Task: estimate the r2SCAN result for langasite-type La3Ga5GeO14.
Answer: bulk modulus 147 GPa